{"formula": "Hf2CN", "sg": "I41/amd", "case": "(101) surface, 8.1 Å film", "xc": "r2SCAN", "surface formation energy [J/m^2]": 2.4}
{"formula": "YCuS2(001) slab", "sg": "P212121, #19", "case": "6.2 Å thin film", "xc": "LDA", "remark": "doubtful: it includes the strain energy of another functional's geometry", "surface formation energy [J/m^2]": 0.8}
{"formula": "CoSe2(001) slab", "sg": "C2/m, #12", "case": "8.0 Å thin film", "xc": "r2SCAN", "surface formation energy [J/m^2]": 0.8}
{"formula": "Mo5Al3(001) slab", "sg": "I4/mcm, #140", "case": "6.6 Å thin film", "xc": "PET-MAD-S 1.6 (machine-learned potential)", "surface formation energy [J/m^2]": 2.5}
{"formula": "AgCu9", "sg": "P4/m", "case": "(101) surface, 12.2 Å film", "xc": "PBEsol+D3", "remark": "doubtful: it includes the strain energy of another functional's geometry", "surface formation energy [J/m^2]": 2.7}
{"formula": "Ba4AuAg2(010) slab", "sg": "C2/m, #12", "case": "12.0 Å thin film", "xc": "HSE06", "remark": "doubtful: it includes the strain energy of another functional's geometry", "surface formation energy [J/m^2]": 0.4}
{"formula": "CeOsSi3(100) slab", "sg": "I4mm, #107", "case": "12.5 Å thin film", "xc": "PBEsol", "surface formation energy [J/m^2]": 1.7}
{"formula": "MgVN2", "sg": "R-3m", "case": "(11-20) surface, 5.8 Å film", "xc": "PBEsol", "surface formation energy [J/m^2]": 2.1}
{"formula": "YHg3(10-10) slab", "sg": "P63/mmc, #194", "case": "11.3 Å thin film", "xc": "PET-OMAD-S (machine-learned potential)", "surface formation energy [J/m^2]": 0.8}
{"formula": "Ti6Ta2Mo", "sg": "P-3", "case": "(0001) surface, 8.4 Å film", "xc": "N12", "remark": "doubtful: it includes the strain energy of another functional's geometry", "surface formation energy [J/m^2]": 2.3}
{"formula": "Al2BAs3(010) slab", "sg": "Imm2, #44", "case": "22.8 Å thin film", "xc": "PBEsol", "surface formation energy [J/m^2]": 1.0}
{"formula": "HgZn2S2Se(11-20) slab", "sg": "P3m1, #156", "case": "4.0 Å thin film", "xc": "SCAN+rVV10", "remark": "doubtful: it includes the strain energy of another functional's geometry", "surface formation energy [J/m^2]": 0.4}
{"formula": "LaAsP(110) slab", "sg": "P21/c, #14", "case": "10.1 Å thin film", "xc": "PBEsol", "surface formation energy [J/m^2]": 1.1}
{"formula": "KPrTe4(100) slab", "sg": "P4/nbm, #125", "case": "10.2 Å thin film", "xc": "PBEsol", "surface formation energy [J/m^2]": 0.5}
{"formula": "ReO3(10-10) slab", "sg": "P6/mmm, #191", "case": "9.3 Å thin film", "xc": "vdW-DF-cx", "remark": "doubtful: it includes the strain energy of another functional's geometry", "surface formation energy [J/m^2]": 1.3}
{"formula": "Zr2Ti3Ge4(010) slab", "sg": "P21/c, #14", "case": "3.4 Å thin film", "xc": "LDA", "remark": "doubtful: it includes the strain energy of another functional's geometry", "surface formation energy [J/m^2]": 2.4}
{"formula": "Fr2TlRhF6(110) slab", "sg": "Fm-3m, #225", "case": "6.5 Å thin film", "xc": "PBEsol", "surface formation energy [J/m^2]": 0.2}
{"formula": "SrAu2AgZn2(11-20) slab", "sg": "P-3m1, #164", "case": "6.7 Å thin film", "xc": "LDA", "remark": "doubtful: it includes the strain energy of another functional's geometry", "surface formation energy [J/m^2]": 1.3}
{"formula": "Mg3TiNi4", "sg": "P4/mmm", "case": "(110) surface, 10.5 Å film", "xc": "PBEsol", "surface formation energy [J/m^2]": 1.5}
{"formula": "InGeO3(10-10) slab", "sg": "P-31m, #162", "case": "18.5 Å thin film", "xc": "SevenNet-0 (machine-learned potential)", "surface formation energy [J/m^2]": 0.8}
{"formula": "Nb5Cr4Fe(101) slab", "sg": "P4/mmm, #123", "case": "12.0 Å thin film", "xc": "r2SCAN", "surface formation energy [J/m^2]": 2.5}
{"formula": "TiNb3", "sg": "Fm-3m", "case": "(110) surface, 18.4 Å film", "xc": "PBEsol", "surface formation energy [J/m^2]": 2.2}
{"formula": "Sc3GaAlN5(010) slab", "sg": "Imm2, #44", "case": "6.6 Å thin film", "xc": "r2SCAN", "surface formation energy [J/m^2]": 1.2}
{"formula": "Pd4AuZn5(110) slab", "sg": "P4/mmm, #123", "case": "8.1 Å thin film", "xc": "r2SCAN", "surface formation energy [J/m^2]": 1.4}
{"formula": "Ga3NAsSb(100) slab", "sg": "Imm2, #44", "case": "7.5 Å thin film", "xc": "HISS", "remark": "doubtful: it includes the strain energy of another functional's geometry", "surface formation energy [J/m^2]": 0.4}
{"formula": "MgCd2Zn2Se5(11-20) slab", "sg": "R3m, #160", "case": "6.2 Å thin film", "xc": "HSE03", "remark": "doubtful: it includes the strain energy of another functional's geometry", "surface formation energy [J/m^2]": 0.4}
{"formula": "NbWMo2(100) slab", "sg": "Immm, #71", "case": "9.5 Å thin film", "xc": "HISS", "remark": "doubtful: it includes the strain energy of another functional's geometry", "surface formation energy [J/m^2]": 4.0}
{"formula": "YAgAl(11-20) slab", "sg": "P-6m2, #187", "case": "11.4 Å thin film", "xc": "MACE-MPA-0 (machine-learned potential)", "remark": "doubtful: the cells may differ in a second way, such as a distortion that only some of them made, so their differences needn't come from the stated change", "surface formation energy [J/m^2]": 1.0}
{"formula": "CsRb4Br5", "sg": "Immm", "case": "(100) surface, 9.8 Å film", "xc": "HSE06", "surface formation energy [J/m^2]": 0.2}
{"formula": "ScRhAu2(100) slab", "sg": "I-4m2, #119", "case": "8.1 Å thin film", "xc": "r2SCAN", "surface formation energy [J/m^2]": 1.6}
{"formula": "Cd3SnSe4(100) slab", "sg": "I-42m, #121", "case": "15.6 Å thin film", "xc": "HISS", "remark": "doubtful: it includes the strain energy of another functional's geometry", "surface formation energy [J/m^2]": 0.6}
{"formula": "MgYTl(10-10) slab", "sg": "P-62m, #189", "case": "12.9 Å thin film", "xc": "vdW-DF-C09", "remark": "doubtful: it includes the strain energy of another functional's geometry", "surface formation energy [J/m^2]": 1.5}